DFT results

PBEsol gives orthorhombic Ba2RbSi2Cl (Cmmm, #65) a formation energy from the elements of -0.9 eV/atom.